First-principles data

| Compound | System | Theory | Remark | 0/-1 CTL relative to the GaAs VBM [eV] |
|---|---|---|---|---|
| Ga DB (As_2O back-bonded) near Al2O3/GaAs(001) with Ga termination | 0.7 Å deep in GaAs, from interface 1 at its cation-terminated top (001) face bordering Al2O3 | r2SCAN | one site in one model; one charge is only metastable; the same calculation in HSE06 failed its lab check on Si and SiC | 0.92 |